Compound, Space group, Method, B0 [GPa]
cubic Sr4Al6O12Te, I-43m, r2SCAN, 87
rhombohedral Y8CN3, R-3m, r2SCAN, 75
MgGa2SnN4, Pmn21, r2SCAN+rVV10, 165
tetragonal NaNi4Zn8, I4/mmm, r2SCAN, 106